SrHfO₃/PbZr₀.₅Hf₀.₅O₃ heterojunction (substrate: LaInO₃(001)); a dielectric-dependent hybrid + SOC (remark: this method failed a lab check: barrier for electrons); electron barrier from the first layer into the second: -1.68 eV
In₀.₈₇₅Ga₀.₁₂₅As/InAs₀.₃₁₂₅P₀.₆₈₇₅ heterojunction (substrate: In₀.₆₂₅Al₀.₃₇₅As(001)); HSE06 + SOC; electron barrier from the first layer into the second: 0.314 eV; hole barrier from the first layer into the second: 0.335 eV; calculated first layer's gap: 0.362 eV; calculated second layer's gap: 1.01 eV
Al₀.₃₇₅Ga₀.₆₂₅As/In₀.₆₂₅Ga₀.₃₇₅As₀.₅P₀.₅ heterojunction (substrate: GaAs(001)); HSE06 + SOC; electron barrier from the first layer into the second: -0.516 eV; hole barrier from the first layer into the second: -0.146 eV; calculated first layer's gap: 1.81 eV; calculated second layer's gap: 1.15 eV
β-AlGaO₃/β-AlIn₀.₂₅Ga₀.₇₅O₃ heterojunction (substrate: β-Ga₂O₃(001)); a dielectric-dependent hybrid + SOC; electron barrier from the first layer into the second: -0.376 eV; calculated first layer's gap: 6.04 eV; calculated second layer's gap: 5.71 eV
GaAs0.75Sb0.25/Ge on GaAs(110); HSE06 + SOC (remark: this method failed a lab check: barrier for electrons); electron barrier from the first layer into the second: -0.0527 eV
Hg₀.₃₇₅Zn₀.₃₁₂₅Mg₀.₃₁₂₅S/CdS heterojunction (substrate: GaAs(001)); HSE06 + SOC; electron barrier from the first layer into the second: -0.134 eV; hole barrier from the first layer into the second: -0.0424 eV; calculated first layer's gap: 2.22 eV; calculated second layer's gap: 2.04 eV
ZnSe/Zn₀.₄₃₇₅Mg₀.₅₆₂₅S₀.₆₂₅Se₀.₃₇₅ heterojunction (substrate: ZnSe(001)); HSE06 + SOC; electron barrier from the first layer into the second: 0.280 eV; hole barrier from the first layer into the second: 0.764 eV; calculated first layer's gap: 2.32 eV; calculated second layer's gap: 3.37 eV
Hg₀.₀₆₂₅Mg₀.₉₃₇₅S₀.₁₂₅Te₀.₈₇₅/Hg₀.₄₃₇₅Cd₀.₅₆₂₅Te heterojunction (substrate: Hg₀.₃₁₂₅Mg₀.₆₈₇₅Te(001)); HSE06 + SOC; electron barrier from the first layer into the second: -1.14 eV; hole barrier from the first layer into the second: -0.752 eV; calculated first layer's gap: 2.40 eV; calculated second layer's gap: 0.507 eV
Ba₀.₅Pb₀.₅HfO₃/SrZr₀.₇₅Hf₀.₂₅O₃ heterojunction (substrate: Ca₀.₅Pb₀.₅HfO₃(001)); a dielectric-dependent hybrid + SOC (remark: this method failed a lab check: barrier for electrons); electron barrier from the first layer into the second: 1.10 eV
MgS₀.₁₂₅Se₀.₈₇₅/InP heterojunction (substrate: InP(110)); HSE06 + SOC (remark: this method failed a lab check: barrier for electrons); electron barrier from the first layer into the second: -0.747 eV
Si₀.₁₂₅Ge₀.₈₇₅/Si₀.₅₃₁₂₅Ge₀.₄₆₈₇₅ heterojunction (substrate: Si₀.₂₅Ge₀.₇₅(110)); HSE06 + SOC; electron barrier from the first layer into the second: -0.189 eV; hole barrier from the first layer into the second: 0.318 eV; calculated first layer's gap: 0.826 eV; calculated second layer's gap: 0.955 eV
In₀.₁₂₅Al₀.₄₃₇₅Ga₀.₄₃₇₅As₀.₈₁₂₅P₀.₁₈₇₅/Ge heterojunction (substrate: Ge(110)); HSE06 + SOC (remark: this method failed a lab check: barrier for electrons); electron barrier from the first layer into the second: -0.291 eV
β-Al₀.₂₅Ga₁.₇₅O₃/β-Al₀.₇₅Ga₁.₂₅O₃ heterojunction (substrate: β-Ga₂O₃(−201)); a dielectric-dependent hybrid + SOC; electron barrier from the first layer into the second: 0.402 eV; calculated first layer's gap: 5.25 eV; calculated second layer's gap: 5.73 eV
BaTiO3/SrTi0.5Ge0.5O3 on SrTiO3(001); a dielectric-dependent hybrid + SOC (remark: this method failed a lab check: barrier for electrons); electron barrier from the first layer into the second: 1.34 eV
In0.875Al0.125As/In0.125Al0.875As on InP(110); HSE06 + SOC; electron barrier from the first layer into the second: 0.756 eV; hole barrier from the first layer into the second: 0.429 eV; calculated first layer's gap: 0.625 eV; calculated second layer's gap: 1.81 eV
PbZr₀.₂₅Ge₀.₇₅O₃/CaHfO₃ heterojunction (substrate: AgNbO₃(001)); a dielectric-dependent hybrid + SOC (remark: this method failed a lab check: barrier for electrons); electron barrier from the first layer into the second: 2.49 eV